Computed values

Task: estimate the r2SCAN+rVV10 result for the reaction GeCl3* + H* → GeCl2* + HCl(g) (elimination from an adsorbed fragment; the group's Cl leaves with the other site's H) at the two atoms of one dimer (Si-GeCl3 and Si-H) on otherwise H-terminated Si(001)-(2×1) (2.36 nm² surface cell) (remark: the path's product lies well above the lowest).
Answer: difference in surface-normal dipole per cell, reacted surface without any gaseous product minus the step's starting surface (positive towards the vacuum) 0.36 e Å